Computed values

Neutral antisite titanium on the platinum sublattice (TiPt) in Pt1 S4 Ti1 [P-3m1, no. 164] (24 atoms per supercell) was studied in GFN1-xTB (tight binding) (remark: doubtful: it relaxed to a cell whose proportions differ from the given one's by over 8%), where its density of states within about 0.4 eV of the Fermi energy equals 1.174 states/eV per atom.
Neutral antisite indium on the phosphorus sublattice (InP) in Al2 In2 N3 P1 [Pm, no. 6] (32 atoms per supercell) was studied in PBEsol, where its density of states within about 0.4 eV of the Fermi energy equals 0.074 states/eV per atom.
Cu1 Ga1 Mg6 O8 [P4/mmm, no. 123] was studied in r2SCAN+D4, where its density of states within about 0.4 eV of the Fermi energy equals 0.044 states/eV per atom.
Within HSE06, Ga1 N2 P1 Zr4 [P-6m2, no. 187] is found to have a density of states within about 0.4 eV of the Fermi energy of 0.241 states/eV per atom.
Y3IrNi2Al3 [P-62m] was studied in HSE06, where its density of states within about 0.4 eV of the Fermi energy equals 0.578 states/eV per atom.
Within vdW-DF-cx, a neutral O vacancy (4-fold site) in SrTcO3 [Imma] (30-atom cell) is found to have a density of states within about 0.4 eV of the Fermi energy of 0.555 states/eV per atom.
Hafnium replacing niobium (HfNb) (next to 1 C and 5 N) in C1 N1 Nb1 Zr1 [P4mm, no. 99] (25% Hf-doped) was studied in BEEF-vdW, where its density of states within about 0.4 eV of the Fermi energy equals 0.341 states/eV per atom.
Within MGGAC, the neutral tin vacancy (VSn) in La1 Pt1 Sn1 [P31m, no. 157] (27 atoms per supercell) is found to have a density of states within about 0.4 eV of the Fermi energy of 0.434 states/eV per atom.
The neutral scandium vacancy (VSc) in Pt2 Sc3 Sn3 [P31m, no. 157] (24 atoms per supercell) was studied in HSE06, where its density of states within about 0.4 eV of the Fermi energy equals 0.359 states/eV per atom.
C5 Zr6 [C2/m, no. 12] was studied in r2SCAN, where its density of states within about 0.4 eV of the Fermi energy equals 0.255 states/eV per atom.
Ag1 Ti2 [I4/mmm, no. 139] was studied in HSE06, where its density of states within about 0.4 eV of the Fermi energy equals 0.435 states/eV per atom.
Hf1 Ni9 Ti8 [P31m, no. 157] was studied in r2SCAN, where its density of states within about 0.4 eV of the Fermi energy equals 1.088 states/eV per atom and its formation energy referenced to the P31m phases of NiTi and NiHf equals 20.85 meV/atom.
Co1 Ge4 Pd1 [R-3m, no. 166] was studied in PBEsol (remark: doubtful: it relaxed to a cell whose proportions differ from the given one's by over 8%), where its density of states within about 0.4 eV of the Fermi energy equals 0.374 states/eV per atom.
The neutral gallium vacancy (VGa) in B1 Ga1 La1 Ni3 [P-31m, no. 162] (36 atoms per supercell) was studied in HISS, where its density of states within about 0.4 eV of the Fermi energy equals 0.394 states/eV per atom.
Within PBEsol, Al12 W1 [Im-3, no. 204] is found to have a density of states within about 0.4 eV of the Fermi energy of 0.332 states/eV per atom.
Within r2SCAN, tin replacing germanium (SnGe) in beta-MoGe2 [I4/mmm, no. 139] (1/18 substitution) is found to have a density of states within about 0.4 eV of the Fermi energy of 0.204 states/eV per atom.